| Formula | Space group | Functional | Result |
|---|---|---|---|
| IrRuO5 | P21/c | r2SCAN+U+rVV10 | atomic volume 10.5 Å³/atom |
| CrMo2V | Pmna | r²SCAN | computed Eg 0.00 eV |
| Mo9Ge | P21/m | r²SCAN | atomic volume 15.5 Å³/atom |
| Pd6Ni3Te | C2/m | r²SCAN | magnetic moment 0.00 μ_B/atom |
| AuSb4P5 | P-1 | r2SCAN+rVV10 | atomic volume 24.1 Å³/atom |
| C3H | R-3m | r2SCAN+rVV10 | K0 131 GPa |
| HfMn3Rh3Pd | R-3m | r²SCAN | formation energy -0.64 eV atom⁻¹ |
| Mn5GeO12 | Cmmm | r2SCAN+U | formation energy -1.85 eV atom⁻¹ |